Q: What does r2SCAN give for hexagonal Ca2Ir3Al [P63/mmc]?
A: The C11 is 216 GPa, the C12 is 130 GPa, the C13 is 82.8 GPa, the C33 is 226 GPa and the C44 is 37.3 GPa.

Q: What does r2SCAN give for Mg3GaAs3 [Pnma]?
A: The mh* along b is 0.18 m0, the hole effective mass along the c axis is 1.5 m0 and the a-axis hole effective mass is 3.1 m0.

Task: estimate the r2SCAN+rVV10 result for triclinic C20H16N4O16Yb2 [P-1].
Answer: C45 -1.8 GPa, C46 -3.2 GPa and C56 6.6 GPa

Q: What does HSE06 give for monoclinic Li2ZrSn3S6 [C2/m]?
A: The computed minimum direct band gap is 1.58 eV, the computed band gap including spin-orbit coupling is 1.26 eV and the computed minimum direct band gap with spin-orbit coupling is 1.56 eV.